Simulation summary

Formula & Space group & System & Theory & Remark & Result \\
\hline
lanthanum ammonium sulfate (NH₄La(SO₄)₂) & P2₁/m & p-type carriers & HSE06+SOC & The holes are so heavy that they may hop rather than move in bands, which the calculation assumes & peak relaxation-time-normalized power factor at room temperature 7.9 ×10¹⁰ W/(m K² s) \\
C₄H₁₀CaN₂O₁₀ & C2/c & electron carriers & HSE06+SOC & The electrons are so heavy that they may hop rather than move in bands, which the calculation assumes & peak relaxation-time-normalized power factor at room temperature 5.7 ×10¹⁰ W/(m K² s); peak relaxation-time-normalized power factor at 600 K 6.6 ×10¹⁰ W/(m K² s); peak relaxation-time-normalized power factor at 900 K 6.2 ×10¹⁰ W/(m K² s) \\
WSe2 & P63mc & holes & r²SCAN+SOC & The undoped crystal's own electrons and holes change the coefficient by 10 μV/K or more up to 10¹⁸ per cm³ at 900 K, and the second set's often at heavier doping and lower temperature too. Those values hang on the gap, and on giving electrons and holes the same relaxation time. r2SCAN usually makes a gap too narrow. HSE06 gives these bands a gap of 1.46 eV & peak relaxation-time-normalized power factor at room temperature 9.0 ×10¹⁰ W/(m K² s); peak relaxation-time-normalized power factor at 600 K 23 ×10¹⁰ W/(m K² s); peak relaxation-time-normalized power factor at 900 K 37 ×10¹⁰ W/(m K² s) \\
CaBi2Se4 & R-3m & holes & HSE06+SOC & - & peak relaxation-time-normalized power factor at 600 K 6.8 ×10¹⁰ W/(m K² s); peak relaxation-time-normalized power factor at 900 K 13 ×10¹⁰ W/(m K² s) \\
W₂MoSe₄S₂ & P3m1 & electron carriers & HSE06+SOC & - & (PF/τ)_max (600 K, abs(S) ≥ 100 μV/K) 11 ×10¹⁰ W/(m K² s); (PF/τ)_max (900 K, abs(S) ≥ 100 μV/K) 16 ×10¹⁰ W/(m K² s) \\
6H-cadmium diiodide & P3̄m1 & p-type carriers & HSE06+SOC & - & peak relaxation-time-normalized power factor at 900 K 42 ×10¹⁰ W/(m K² s) \\
hexagonal GST225 & - & electron carriers & HSE06+SOC & - & peak relaxation-time-normalized power factor at room temperature 32 ×10¹⁰ W/(m K² s); peak relaxation-time-normalized power factor at 600 K 85 ×10¹⁰ W/(m K² s); peak relaxation-time-normalized power factor at 900 K 130 ×10¹⁰ W/(m K² s) \\
2H-LiNbS₂ & - & p-type carriers & HSE06+SOC & - & (PF/τ)_max (900 K, abs(S) ≥ 100 μV/K) 29 ×10¹⁰ W/(m K² s) \\
monoclinic double perovskite Sr₂InNbO₆ & - & p-type carriers & r²SCAN+SOC & - & peak relaxation-time-normalized power factor at room temperature 23 ×10¹⁰ W/(m K² s); peak relaxation-time-normalized power factor at 600 K 31 ×10¹⁰ W/(m K² s); peak relaxation-time-normalized power factor at 900 K 33 ×10¹⁰ W/(m K² s) \\
Sr₃SeO₆ & P2₁/c & p-type carriers & HSE06+SOC & The holes are so heavy that they may hop rather than move in bands, which the calculation assumes & peak relaxation-time-normalized power factor at room temperature 9.9 ×10¹⁰ W/(m K² s); peak relaxation-time-normalized power factor at 600 K 12 ×10¹⁰ W/(m K² s) \\
NaLi₂PO₄ & Pnma & p-type carriers & r²SCAN+SOC & The holes are so heavy that they may hop rather than move in bands, which the calculation assumes & peak relaxation-time-normalized power factor at 600 K 16 ×10¹⁰ W/(m K² s); peak relaxation-time-normalized power factor at 900 K 16 ×10¹⁰ W/(m K² s) \\
diindium trioxide (In₂O₃) & Pnma & p-type carriers & HSE06+SOC & - & peak relaxation-time-normalized power factor at 600 K 26 ×10¹⁰ W/(m K² s); peak relaxation-time-normalized power factor at 900 K 29 ×10¹⁰ W/(m K² s) \\
Ba2MgGe2O7 & P-421m & holes & HSE06+SOC & The holes are so heavy that they may hop rather than move in bands, which the calculation assumes & peak relaxation-time-normalized power factor at 600 K 8.6 ×10¹⁰ W/(m K² s); peak relaxation-time-normalized power factor at 900 K 8.6 ×10¹⁰ W/(m K² s) \\
AgZnAlF₆ & P3̄1c & p-type carriers & HSE06+SOC & The holes are so heavy that they may hop rather than move in bands, which the calculation assumes & peak relaxation-time-normalized power factor at room temperature 19 ×10¹⁰ W/(m K² s) \\
SrCa2O3 & P-3m1 & holes & HSE06+SOC & - & peak relaxation-time-normalized power factor at room temperature 21 ×10¹⁰ W/(m K² s) \\
Pd₂In₂O₇ pyrochlore & - & p-type carriers & HSE06+SOC & - & peak relaxation-time-normalized power factor at room temperature 18 ×10¹⁰ W/(m K² s); peak relaxation-time-normalized power factor at 600 K 37 ×10¹⁰ W/(m K² s); peak relaxation-time-normalized power factor at 900 K 44 ×10¹⁰ W/(m K² s) \\